Computed values

Calculations on AgCuCdSiTe4 [I-4] with r²SCAN+rVV10 yield an isochoric specific heat capacity (298 K) of 0.231 J/g·K.